Computed values

freestanding (100)-oriented nonpolar Pbcn ZrO2 thin film with a thickness of 6 cation layers, indexed on a 5.0 × 5.6 × 5.2 Å cell, at +3% biaxial strain, bare
functional: r²SCAN+rVV10
remark: the same calculation in HSE06 missed its lab check; the Pbcn crystal isn't quite a minimum; the k-mesh can miss a band edge
average bulk-referenced IP of the two surfaces: 7.90 eV

polar o-phase (Pca21) HfO2 (001) film with 6 layers of metal ions and vacuum on both sides, polar axis c, with 2 H2O taken up on each face and 1 × (H⁺ taken off on the positive face and H⁺ added on the negative face) per 26 Å² cell
functional: one-shot HSE06 on r²SCAN+rVV10 orbitals and geometries
remark: this method missed its lab check; sensitive to the arrangement of H; the k-mesh can miss a band edge
ionisation potential from the bulk valence band maximum at the positively polarised face: 6.85 eV
bulk-referenced ionization potential of the negatively polarized surface: 6.09 eV

polar o-phase (Pca21) Hf0.5Zr0.5O2 (100) film with 6 layers of metal ions and vacuum on both sides, polar axis c, Hf and Zr in alternate planes, with 4 H2O taken up on each face per 26 Å² cell
functional: one-shot HSE06 on r²SCAN+rVV10 orbitals and geometries
remark: this method missed its lab check; some molecules are loosely bound and turn easily; sensitive to the arrangement of H; the k-mesh can miss a band edge
ionisation potential from the bulk valence band maximum at the positively polarised face: 6.28 eV
bulk-referenced ionization potential of the negatively polarized surface: 6.55 eV